BeGe2N4Zn (I-4), cobalt interstitial / DFT-r2SCAN / partial atomic volume of a single added Co atom 16.9 Å³ / ΔM_tot of the cell on adding one Co atom 1 μB